Crystal, Space group, Functional, Remark, a-axis length [Å], c [Å]
BaH2Ni3V2O10, "R-3m, No. 166", DFT-PBEsol, not the ground state, 5.802, 20.68